α-Ga2O3 (R-3c), Mg incorporated on the Ga sublattice, charge +1, no free-carrier scattering, 1e20 defects/cm³ by PBEsol (partly with r²SCAN force constants) + T-matrix and Boltzmann transport (remark: the same calculation in r2SCAN missed its lab check on dopants that give free carriers; the defect's scattering is probably a little low) -> mean phonon-defect scattering rate (1.5 THz) 2.6 ns⁻¹, mean phonon-defect scattering rate (2 THz) 8.2 ns⁻¹, mean phonon-defect scattering rate (3 THz) 52 ns⁻¹, mean phonon-defect scattering rate (4 THz) 84 ns⁻¹, mean phonon-defect scattering rate (6 THz) 96 ns⁻¹, mean phonon-defect scattering rate (8 THz) 140 ns⁻¹